First-principles data

Compound & Space group & Method & Remark & Result \\
\hline
tetragonal Fe1 Mn2 P1 & I-4 & r2SCAN & - & theoretical band gap 0.00 eV \\
rhombohedral H9 Mn4 & R-3m & r2SCAN & - & density 4.67 g/cm³; cohesive energy 2.53 eV/atom; states at Fermi level 0.109 per eV per atom \\
tetragonal Co2 P2 Y1 & I4/mmm & r2SCAN & - & largest atomic moment 0.85 μB; magnetisation 0.00 T; size of the spin polarisation at Fermi level 0.0 %; lead of parallel spins over the best other order -1.1 meV per magnetic atom \\
rhombohedral Al1 O3 Sb1 & R-3 & r2SCAN+rVV10 & without LO-TO splitting & highest zone-center phonon frequency 785 cm⁻¹ \\